PET-OMAD-S (machine-learned potential) predicts that tantalum disilicide (Fm-3m) has a total energy with respect to the MoSi<sub>2</sub> structure type of 805.4 meV/atom.